Calculated properties

Ti6Cu5Al in P4mm by r2SCAN+rVV10 => density of states within about 0.4 eV of the Fermi level 0.519 states/eV per atom
La3HfSb5 in P63/mcm, neutral La vacancy, 36-atom cell by r²SCAN => density of states within about 0.4 eV of the Fermi level 0.401 states/eV per atom
ScPdIn2(110) surface in C2/m, 4.5 Å film by r²SCAN => mean distance to the nearest neighbour 2.780 Å, distance between the film's outermost nuclei 2.832 Å, shortest distance between two atoms 2.612 Å
Mg3La4Ag in P4/mmm, neutral La_{Mg} center (14-fold site), 32-atom cell by optPBE-vdW => density of states within about 0.4 eV of the Fermi level 1.124 states/eV per atom